{"formula": "a Si dangling bond (backed by two Si and one O) near the interface of Al2O3 on Si(001)", "case": "0.6 Å into the Si from interface 1, the upper (001) face of Si against Al2O3, total charge 0, reaction: Si• + H2O → Si-OH + H", "xc": "r2SCAN", "remark": "one path at one site in one model; the released atom ends up bonded, not free; an end point may not be fully relaxed; more than one step, with one saddle converged; the path dips below its start; not checked against measurements", "E_TS − E_IS [eV]": 0.25}